DFT results

orthorhombic Si8C2SnGe5 in Fmm2 by DFT (PBEsol) -> formation energy 0.30 eV/atom
Cu2Al2TeSeS2 in P1 by PET-MAD-S 1.6+D3(BJ) (machine-learned potential) -> formation energy -0.76 eV/atom
monoclinic TaMoRu2Ni2Si6 in Cm by DFT (r2SCAN) -> formation energy -0.29 eV/atom
hexagonal Zr6GaBi2 in P-62m by MS1 -> formation energy -0.55 eV/atom
trigonal Zr3VIn2C2 in P3m1 by r2SCAN+D3(BJ)-ATM (remark: doubtful: it includes the strain energy of another functional's geometry) -> formation energy -0.71 eV/atom
tetragonal La4Ag3Sn in I4/mmm by vdW-DF3-opt2 (remark: doubtful: it includes the strain energy of another functional's geometry) -> formation energy -0.40 eV/atom
Ti6InGaSe in F-43m by WC (remark: doubtful: it includes the strain energy of another functional's geometry) -> formation energy -0.33 eV/atom
tetragonal MnFeCo6Ga4 in I4/mmm by TM (remark: doubtful: it includes the strain energy of another functional's geometry) -> formation energy -0.31 eV/atom